Simulation summary

[r²SCAN+rVV10] Cu₄AuPO₄ (space group P1̄, triclinic): average volume per atom = 11.8 Å3/atom
[r²SCAN+rVV10] HfInBiSe (space group Cm, monoclinic): total magnetic moment per atom = 0.00 μB/atom
[r2SCAN meta-GGA] (110) MnFe surface (space group Imma, orthorhombic): WF = 4.00 eV
[r²SCAN+DMFT at 600 K] RuRe₂O₆ (space group P321, trigonal): percentage of magnetic-ion-derived states at the poorer edge of the DMFT gap E_g, reported as 0 if E_g is zero or set by a wide band = 0.00 %
[r2SCAN meta-GGA] CuGaO (space group P21/m): ρ = 7.22 g/cm3, formation energy with respect to competing phases = 64 meV atom⁻¹, E_coh = 4.33 eV per atom, electronic DOS g(E_F) = 0.14 per eV per atom
[r2SCAN meta-GGA] PtB (space group P63/mmc): centroid of the occupied platinum d states = -4.41 eV
[r2SCAN meta-GGA] BiGaO₃ (space group Pc, monoclinic): average volume per atom = 13.1 Å3/atom
[r²SCAN+U] ZnPdV₂O₆ (space group P1, triclinic): formation energy from the elements = -1.93 eV per atom